CaYCuSeS2 (Cmcm, no. 63) | r2SCAN shifted to the HSE06 gap | index of refraction along a at a wavelength of 589 nm 2.68 | n (E ∥ b, λ = 589 nm) 2.61 | refractive index nc at 589 nm 2.68
Ca2Pd (P-62m, no. 189) | r²SCAN | average Bader volume per Ca atom 16.8 Å^3 | average Bader volume per Pd atom 47.2 Å^3